Calculated properties

According to rVV10, C2H8N4O3 (space group P21/c) (at 1 GPa) (remark: doubtful) has a harmonic average of the effective mass of holes over crystal directions of 3.638 m_e. At the HSE06+D3(BJ) level, Nb2CSe2 (space group R-3m) (C2/m symmetry prior to optimization) shows a mean density of states in a window of roughly ±0.2 eV centred on EF of 0.183 states/eV per atom and a relative total energy (P-3m1 phase taken as zero) of 7.69 meV atom⁻¹. According to DFT (PBEsol), In4BP3As2 (space group Imm2) has a mean atomic volume of 23.0 Å³ per atom. According to DFT (PBEsol), PbHg2ZnTe4 (space group R3m) (remark: doubtful: the gap is so narrow that the bands may be inverted) has an average electron effective mass of 0.07 m_e. At the r2SCAN meta-GGA level, TiNi4S4 (space group I-42m) shows an elastic constant C33 of 157.1 GPa, an elastic constant C44 of 41.95 GPa, a ν (Hill average) of 0.351, a polycrystalline longitudinal sound velocity of 5.831 km/s, an isotropic aggregate VS of 2.791 km/s and an elastic Debye temperature θD of 374.8 K. According to DFT (PBEsol), WGaBr6 (space group F-43m) has a mean atomic volume of 31.1 Å³ per atom. At the DFT (PBEsol) level, MnFeCo2Ni (space group Fmm2) shows a mean density of states in a window of roughly ±0.2 eV centred on EF of 1.492 states/eV per atom, a near-EF spin polarization of -14.81 % and a maximum local spin moment of 2.204 μB. According to r2SCAN+D4, C2H5F6N2Bi (space group P21/c) has a ΔHf of -1.08 eV/atom.